Simulation summary

At the DFT (PBEsol) level, tetragonal SnAuNi₂ in P4/mmm shows a theoretical density of 12.63 g/cc, a ⟨d_NN⟩ of 2.663 Å, an a of 4.078 Å, a length of lattice vector c of 3.425 Å and a ⟨d_NN⟩ (Ni site, 12-fold coordination) of 2.736 Å.

At the DFT (r2SCAN) level, RbPtF6 in R-3m shows a theoretical density of 5.122 g/cc, a ⟨d_NN⟩ of 2.032 Å, an a of 7.682 Å, a length of lattice vector c of 7.508 Å and a ⟨d_NN⟩ (Pt site, 6-fold coordination) of 1.908 Å.

According to DFT (r2SCAN), orthorhombic Cu₃Ni in Pmm2 has a theoretical density of 9.255 g/cc, a ⟨d_NN⟩ of 2.487 Å, an a of 2.514 Å, a b lattice parameter of 4.119 Å, a length of lattice vector c of 4.320 Å and a ⟨d_NN⟩ (Ni site, 12-fold coordination) of 2.508 Å.

According to DFT (PBEsol), BaAl2ZrO6 in P4/mmm has a theoretical density of 5.997 g/cc, a ⟨d_NN⟩ of 2.001 Å, an a of 3.746 Å, a length of lattice vector c of 7.470 Å and a ⟨d_NN⟩ (Ba site, 12-fold coordination) of 2.786 Å.

At the DFT (r2SCAN) level, trigonal HfRu₂VN₄ in P3m1 shows a theoretical density of 9.865 g/cc, a ⟨d_NN⟩ of 2.058 Å, an a of 2.894 Å, a length of lattice vector c of 11.31 Å and a ⟨d_NN⟩ (Hf site, 6-fold coordination) of 2.271 Å.

At the DFT (r2SCAN) level, cubic AlFe₂Cr in F4̄3m shows a theoretical density of 6.257 g/cc, a ⟨d_NN⟩ of 2.542 Å, an a of 5.871 Å and a ⟨d_NN⟩ (Cr site, 8-fold coordination) of 2.542 Å.

At the hybrid DFT (HSE06) level, tetragonal KCsSe in P4/nmm shows a theoretical density of 3.434 g/cc, a ⟨d_NN⟩ of 3.377 Å, an a of 5.308 Å, a length of lattice vector c of 8.615 Å and a ⟨d_NN⟩ (K site, 12-fold coordination) of 3.711 Å.

At the DFT (r2SCAN) level, monoclinic RuCoSb₂ in P2₁/m shows a theoretical density of 9.571 g/cc, a ⟨d_NN⟩ of 2.552 Å, an a of 5.622 Å, a b lattice parameter of 3.832 Å, a length of lattice vector c of 6.501 Å and a β (conventional cell) of 90.35 degrees.

According to DFT (PBEsol), orthorhombic Zn₃Sn₂Se₂Te₃ in Imm2 has a theoretical density of 6.725 g/cc, a ⟨d_NN⟩ of 2.795 Å, an a of 4.049 Å, a b lattice parameter of 5.841 Å, a length of lattice vector c of 20.35 Å and a ⟨d_NN⟩ (Zn site, 6-fold coordination) of 2.850 Å.

According to DFT (r2SCAN), trigonal In₃Pd₂Ag₄Au₃ in P3m1 has a theoretical density of 11.93 g/cc, a ⟨d_NN⟩ of 2.828 Å, an a of 3.053 Å, a length of lattice vector c of 27.23 Å and a ⟨d_NN⟩ (Pd site, 12-fold coordination) of 2.914 Å.

According to rev-vdW-DF2, monoclinic BiAg₂F₈ in C2/m has a theoretical density of 5.584 g/cc, a ⟨d_NN⟩ of 2.053 Å, an a of 9.445 Å, a b lattice parameter of 7.283 Å, a length of lattice vector c of 5.090 Å and a β (conventional cell) of 101.6 degrees.

According to r2SCAN+D3(BJ), Na2La2NCl5 in I4/mmm has a theoretical density of 3.151 g/cc, a ⟨d_NN⟩ of 2.741 Å, an a of 5.503 Å, a length of lattice vector c of 17.93 Å and a ⟨d_NN⟩ (N site, 6-fold coordination) of 2.789 Å.